Computed values

According to AM05, the C2 O1 Zr3 (010) surface (space group C2/m) (thickness t = 4.9 Å) (remark: doubtful: it includes the strain energy of another functional's geometry) has a surface energy γ of 2.56 J m⁻².
According to optB88-vdW, the As1 Ru1 Te1 (001) surface (space group P21/c) (thickness t = 14.7 Å) (remark: doubtful: it includes the strain energy of another functional's geometry) has a surface energy γ of 1.22 J m⁻².
At the GGA-PBEsol level, Hf replacing Ti (Hf_Ti) in Al8 Pd1 Ti2 (space group P4/mmm) (sublattice concentration 1/8) shows a N(E) within ~0.4 eV of EF of 0.484 states/eV per atom.
At the GGA-PBEsol level, the Al3 Pt2 (11-20) surface (space group P-3m1) (thickness t = 6.3 Å) (remark: doubtful) shows a N(E) within ~0.2 eV of EF of 0.331 states/eV per atom.
According to HSE12, Au6 Cu1 V1 (space group Pmmm) has a N(E) within ~0.4 eV of EF of 0.292 states/eV per atom and a largest local spin magnetic moment μ_spin of 2.626 μB.
At the DFT-LDA level, neutral antisite Se on the Sn sublattice (Se_Sn) (next to 5 S and 1 Se) in a sheet of S4 Se2 Sn3 (27-atom supercell) shows an E_vac − E_CBM of 5.35 eV.
At the r2SCAN+rVV10 level, CoPS (cobalt phosphosulfide) (space group P21/c) shows an electron band mass of 1.47 m0.
According to HSE06+D3(BJ), Sn replacing Te (Sn_Te) (site 1 of 5) in diindium pentatelluride(I) (10% Sn-doped) has a calculated E_gap (HOMO-LUMO) of 0.109 eV.
According to r²SCAN, a neutral Mo vacancy (Vac_Mo) in Mo1 Ru1 V1 W1 (space group F-43m) (32-atom supercell, referenced to the pure elements) has an E_f of 2.23 eV.
At the PBEsol+DMFT level, Mn replacing Hf (Mn_Hf) in ordered Hf0.5Zr0.5V2 (space group F-43m) (sublattice concentration 1/4) shows a largest long-lived d-shell local moment in the paramagnetic state of 1.827 μB and a maximum instantaneous local moment of a d shell of 2.810 μB.
According to r2SCAN+D3(BJ), Ru replacing Nb (Ru_Nb) in 2H-niobium diselenide (sublattice concentration 1/8) (remark: doubtful: a missing or small moment may come from starting with too little spin, or none) has a net spin magnetic moment per cell of 0.004 μB and a largest local spin magnetic moment μ_spin of 0.002 μB.
According to GGA-PBEsol, the Ca1 Co1 Ge2 Mn1 (100) surface (space group I-4m2) (thickness t = 5.9 Å) has a work function of 3.86 eV.